Simulation summary

compound & space group & functional & mean atomic volume [Å3/atom] \\
\hline
In5Al2PAs6 & Imm2 & PET-OMat-S+D3(BJ) (machine-learned potential) & 26.3 \\